Mg3Pd2Ag3 (P-62m, No. 189), neutral vacancy on the Mg sublattice, cell size N_atoms = 24 by LDA => N(E) within ~0.4 eV of E_F 0.322 states/eV per atom
La3Ru2 (R-3c), neutral La vacancy, 30-atom cell by r2SCAN => N(E) within ~0.4 eV of E_F 0.664 states/eV per atom
CuAl2Se4 (P-42m) by LDA => N(E) within ~0.4 eV of E_F 0.467 states/eV per atom
BaRhCoSn2 (P4/nmm, No. 129) by optB86b-vdW => N(E) within ~0.4 eV of E_F 0.912 states/eV per atom
TaNb2W4Mo (Pmmm, No. 47), neutral vacancy on the Ta sublattice, cell size N_atoms = 32 by r²SCAN+SOC => N(E) within ~0.4 eV of E_F 0.586 states/eV per atom
ZrTaAlC (P63mc), O substituting for C, 5.56% O by LDA => N(E) within ~0.4 eV of E_F 0.337 states/eV per atom
Mg4CuO5 (I4/mmm), Au substituting for Cu, 1 in 5 by r2SCAN => N(E) within ~0.4 eV of E_F 0.125 states/eV per atom, spin polarisation in the vicinity of the Fermi level -11.48 %, net spin magnetisation per cell 3.229 μB, highest spin magnetic moment among all atomic sites 0.542 μB
MgIn2Bi (P4/mmm, No. 123), neutral antisite Bi on the In sublattice, cell size N_atoms = 32 by HSE12s => N(E) within ~0.4 eV of E_F 0.385 states/eV per atom
Ti5In2Sn (I4/mmm, No. 139), neutral antisite In on the Ti sublattice (next to 4 Sn and 8 Ti), cell size N_atoms = 40 by r²SCAN+rVV10 => N(E) within ~0.4 eV of E_F 0.895 states/eV per atom
HfZr2N3 (P-6m2), neutral Zr vacancy (site 3 of 3), 48-atom cell by mBEEF => N(E) within ~0.4 eV of E_F 0.249 states/eV per atom
Mo2Re2S5Te3 (Pm, No. 6) by rVV10 => N(E) within ~0.4 eV of E_F 0.453 states/eV per atom
Lu5Rh3 (P63/mcm) by r²SCAN+SOC => N(E) within ~0.4 eV of E_F 0.650 states/eV per atom
HfNb2Al2 (P4/mbm, No. 127), Hg substitutional on Al, substitution level 1/12 by LDA => N(E) within ~0.4 eV of E_F 0.721 states/eV per atom
Ca2MgAu4Ga3 (P-4m2), Li substituting for Au (site 1 of 3), 1 in 16 by r²SCAN+SOC => N(E) within ~0.4 eV of E_F 0.445 states/eV per atom
Si11C (P3m1, No. 156), As substitutional on Si (site 4 of 11), 9.09% As-doped by PBEsol => N(E) within ~0.4 eV of E_F 0.274 states/eV per atom
Ba4PdZn3 (Pmm2), In substituting for Zn (site 3 of 3), 1 in 12 by PBEsol => N(E) within ~0.4 eV of E_F 0.855 states/eV per atom
HfPdSi (P31m, No. 157), neutral vacancy on the Si sublattice (next to 3 Hf and 6 Pd), cell size N_atoms = 27 by BEEF-vdW (remark: doubtful: the average over energy may be far from the value at the Fermi level itself, and can even change the other way) => N(E) within ~0.4 eV of E_F 0.415 states/eV per atom
Zr2Rh2Ag (P4/mbm, No. 127), Nb substitutional on Zr, substitution level 1/12 by HSE06 => N(E) within ~0.4 eV of E_F 0.509 states/eV per atom
Ta (Im-3m), Y substituting for Ta, 3.12% Y by r2SCAN => N(E) within ~0.4 eV of E_F 1.260 states/eV per atom
RhPd3 (Pm-3m, No. 221) by r2SCAN => N(E) within ~0.4 eV of E_F 1.597 states/eV per atom
Cu17In2 (R-3m), Li substituting for Cu (14-fold site), 1 in 34 by BEEF-vdW => N(E) within ~0.4 eV of E_F 0.331 states/eV per atom
Sr3Zn2Sn2 (Immm), neutral Sn interstitial, 35-atom cell by r²SCAN+SOC => N(E) within ~0.4 eV of E_F 0.416 states/eV per atom
α-pentatantalum trisilicide (I4/mcm, No. 140) by HSE06 => N(E) within ~0.4 eV of E_F 0.287 states/eV per atom
La2RuPd (Fm-3m, No. 225), neutral antisite Ru on the La sublattice, cell size N_atoms = 32 by r2SCAN => N(E) within ~0.4 eV of E_F 0.638 states/eV per atom
Ba2RhNi (R3m, No. 160), neutral vacancy on the Ba sublattice (site 1 of 2), cell size N_atoms = 28 by r²SCAN+rVV10 => N(E) within ~0.4 eV of E_F 1.107 states/eV per atom, spin polarisation in the vicinity of the Fermi level 0.07 %, net spin magnetisation per cell 3.539 μB, highest spin magnetic moment among all atomic sites 0.107 μB
Au3Ag2In3 (C2/m, No. 12), Pb substitutional on In (next to 4 Ag and 6 Au), substitution level 1/9 by PBEsol => N(E) within ~0.4 eV of E_F 0.292 states/eV per atom
TiMnFe4 (F-43m, No. 216), Sc substitutional on Ti, substitution level 1/4 by r²SCAN+rVV10 (remark: doubtful) => N(E) within ~0.4 eV of E_F 0.769 states/eV per atom, spin polarisation in the vicinity of the Fermi level -10.16 %, net spin magnetisation per cell 44.78 μB, highest spin magnetic moment among all atomic sites 3.621 μB
La5Rh2Au (Fmmm, No. 69), neutral antisite Au on the Rh sublattice (site 1 of 2), cell size N_atoms = 32 by PBEsol => N(E) within ~0.4 eV of E_F 1.103 states/eV per atom
Mo4As3P (Pm, No. 6), Si substitutional on As (site 1 of 3), substitution level 1/12 by r2SCAN => N(E) within ~0.4 eV of E_F 0.564 states/eV per atom
Zr4NbZn3 (P4/mmm), Na substituting for Zr (next to 4 Nb, 4 Zn and 6 Zr), 25% Na by optB88-vdW => N(E) within ~0.4 eV of E_F 0.881 states/eV per atom
Hf2Ti2VSe10 (C2/m, No. 12) by rVV10 => N(E) within ~0.4 eV of E_F 0.386 states/eV per atom, spin polarisation in the vicinity of the Fermi level 45.73 %, Voigt–Reuss–Hill shear modulus 20.69 GPa, Young's modulus E in the Hill approximation 52.40 GPa, highest spin magnetic moment among all atomic sites 1.231 μB, ν_VRH 0.266
Co2HfSi2 (I4/mmm), Ga substituting for Si, 1 in 10 by r²SCAN+SOC => N(E) within ~0.4 eV of E_F 0.477 states/eV per atom